DFT results

compound & symmetry & system & functional & remark & surface energy [J/m²] & measured \\
\hline
As2Ga2HfTi & #5 & (100) surface plane, t_film = 6.7 Å & DFT (PBEsol) & - & 1.45 & - \\
wurtzite CdSe & P63mc & (10-10) surface, 11.1 Å film & DFT (LDA) & - & 0.39 & - \\
In$_{4}$AlSb$_{5}$ (010) & Cm & 9.1 Å film & DFT (PBEsol) & - & 0.45 & - \\
Be3Mn & Pm-3m & (111) surface, 5.6 Å film & DFT (r2SCAN) & doubtful: it includes the strain energy of another functional's geometry & 2.73 & - \\
TiGeSb (100) & P4/nmm & 3.7 Å film & DFT (LDA) & doubtful: it includes the strain energy of another functional's geometry & 1.41 & - \\
Ga$_{2}$AlAs$_{3}$ (11$\bar{2}$0) & P3m1 & 8.1 Å film & DFT (LDA) & doubtful: it includes the strain energy of another functional's geometry & 0.82 & - \\
In2NP & P3m1 & (11-20) surface, 3.9 Å film & PET-OMAD-S (machine-learned potential) & - & 0.47 & - \\
Rh (elemental rhodium) & - & (001)-oriented surface, 11.5 Å film & PW91 & doubtful: it includes the strain energy of another functional's geometry & 2.30 & - \\
MoGeSi (110) & I4mm & 9.1 Å film & WC & doubtful: it includes the strain energy of another functional's geometry & 2.12 & - \\
CrMo$_{3}$C$_{2}$N$_{2}$ (11$\bar{2}$0) & P$\bar{6}$m2 & 5.6 Å film & DFT (PBE) & doubtful: it includes the strain energy of another functional's geometry & 2.69 & - \\
Pb$_{2}$SSe (110) & P2/m & 3.7 Å film & PET-OMat-S (machine-learned potential) & - & 0.39 & - \\
TaWMo$_{2}$ (110) & Fm$\bar{3}$m & 6.7 Å film & DFT (PBEsol) & - & 3.33 & - \\
rocksalt columbium carbide (110) & - & 12.6 Å film & DFT (PBEsol) & - & 3.39 & NbC (Fm-3m): mean surface energy 2.35 J/m² \\
SnGe$_{2}$SeTe$_{2}$ (11$\bar{2}$0) & P3m1 & 4.2 Å film & DFT (PBE) & doubtful: it includes the strain energy of another functional's geometry & 0.22 & - \\
In$_{2}$BAs$_{3}$ (100) & Imm2 & 7.8 Å film & PET-OMAD-S (machine-learned potential) & - & 0.41 & - \\
CaMnSi (100) & P4/nmm & 9.7 Å film & MACE-MPA-0 (machine-learned potential) & - & 1.10 & - \\